First-principles data

1. hexagonal AgMg₃ in P6₃cm, hexagonal: r²SCAN nearest-neighbour Mg–Ag distance 2.76 Å
2. CoV3S8 in P63mc: r²SCAN magnetic polarization J 0.11 T, P(EF) 96 %
3. tetragonal VFr₃OF₅ in I4mm, tetragonal: r2SCAN+U Weiss constant θ -0.19 K
4. VCrRu in Amm2: r²SCAN magnetic ordering (Curie) temperature 1150 K, mean-field ordering temperature 1960 K, Weiss constant θ -1670 K, bandwidth of spin-wave excitations 901 meV
5. tetragonal Zn₁₂Zr in I4/mmm, tetragonal: r²SCAN density of states at the Fermi energy 0.27 per eV per atom
6. hexagonal InCuHf in P6₃mc, hexagonal: r²SCAN average volume per atom 18.6 A^3/atom
7. monoclinic MoTi₂Sr₃O₉ in C2/m, monoclinic: r2SCAN+U electron occupation of the 3d subshell per titanium atom 2.0, Ti 3d-band center vs. VBM (occupied states) -4.70 eV, electron occupation of the 4d subshell per molybdenum atom 3.8, Mo 4d-band center vs. VBM (occupied states) -4.26 eV, electron occupation of the 2p subshell per oxygen atom 5.1, O 2p-band center vs. VBM (occupied states) -3.77 eV
8. hexagonal ZnMgSc in P-62m, hexagonal: r²SCAN mean Sc Bader volume 14.0 Å^3, mean Mg Bader volume 7.8 Å^3, mean Zn Bader volume 37.4 Å^3
9. Zr2Pd4Cu3 in C2/m: r²SCAN Im ε_inter at ħω = 0.5 eV 57, Im ε_inter at ħω = 0.75 eV 32, Im ε_inter at ħω = 1 eV 21, Im ε_inter at ħω = 1.25 eV 22, Im ε_inter at ħω = 1.5 eV 23, Im ε_inter at ħω = 2 eV 20
10. rhombohedral La₄N₃S in R-3m, rhombohedral: r²SCAN reflectivity (450 nm) 25 %, reflectivity (550 nm) 21 %, reflectivity (633 nm) 14 %, reflectivity (650 nm) 13 %
11. tetragonal Ga₃ZnAu₄Sr₂ in P-4m2, tetragonal: r²SCAN real permittivity ε′ at 633 nm -11, imaginary part of the dielectric function at 633 nm 21
12. cubic SnCoMnTi in F-43m, cubic: r²SCAN nearest-neighbour Mn–Sn distance 2.70 Å, nearest-neighbour Ti–Co distance 2.70 Å, nearest-neighbour Ti–Mn distance 2.70 Å
13. tetragonal Zn₃MgSe₄ in I-42m, tetragonal: HSE06 computed Eg 2.68 eV
14. orthorhombic ZnCoSc₃ in Fmmm, orthorhombic: r²SCAN (remark: metallic, and in good metals electrons carry most of the heat) B/G ratio 3.08, P-wave velocity VP 4.83 km s⁻¹, transverse sound velocity 2.30 km s⁻¹, average sound velocity 2.58 km s⁻¹, θ_Debye 291 K, minimum phonon thermal conductivity 0.75 W/mK
15. tetragonal FeMoTa₄ in P4/mmm, tetragonal: r²SCAN ρλ product along the least favorable axis 38.4 ×10⁻¹⁶ Ω m²
16. orthorhombic KNH₂SO₃ in Pbcm, orthorhombic: r2SCAN shifted to the HSE06 gap E_onset (direct absorption, α = 1/μm) 8.27 eV, computed absorption onset relative to the band gap 1.13 eV, E_onset (direct absorption, α = 10/μm) 9.08 eV, coefficient of direct absorption for 589 nm light 0.00 per μm, photovoltaic efficiency limit of a 0.5 μm film from direct optical transitions 0.0 %